GGA-PBEsol predicts that AgCuMgSiTe4 (I-4) has a volume of 28.7 Å³/atom.
GGA-PBEsol predicts that B4P2AsSb (Amm2) (at 2.5 GPa) has a volume of 13.3 Å³/atom.
HSE gives LaY2Ga (P4/mmm, #123) (remark: doubtful: it includes the strain energy of another functional's geometry) a formation energy of -0.34 eV/atom.
LDA gives HfNb2V3N6 (P312, #149) a formation energy of -1.40 eV/atom.
LDA gives Pb4CdHgS4Se2 (P1, #1) a formation energy of -0.47 eV/atom.
DD-RSH-CAM gives LuNbO4 (C2/m, #12) a computed smallest direct gap of 6.918 eV.
r²SCAN predicts that Ga2Al4P3As3 (P3m1) has a lattice constant a of 3.929 Å, a lattice constant c of 19.41 Å, a density of 3.616 g/cm³ and a mean distance to the nearest neighbour of 2.399 Å.
GGA-PBEsol gives CsNaWCl6 (P312, #149) a shear modulus (Hill average) of 3.32 GPa, a Young's modulus (Hill average) of 9.11 GPa, an elastic constant C11 of 16.87 GPa, an elastic constant C12 of 11.25 GPa, an elastic constant C13 of 9.09 GPa and an elastic constant C33 of 15.42 GPa.
r²SCAN predicts that NbSi4C5 (I-4) (remark: without LO-TO splitting) has a highest zone-center phonon frequency of 791 cm-1.
r²SCAN predicts that LaBi2O4Br (P4/mmm, #123) has a lowest optical phonon at the zone centre (negative if imaginary) of 53.08 cm⁻¹, a mean electronic relative permittivity of 5.465, a long-wavelength refractive index (mean over directions) of 2.338 and a birefringence (extraordinary less ordinary index) of -0.209.
r²SCAN predicts that Ba2IrZnN (P4/mmm, #123) has a volume of 25.6 Å³/atom.
LDA predicts that CdHfN2 (R-3m, #166) has a computed smallest direct gap of 2.475 eV.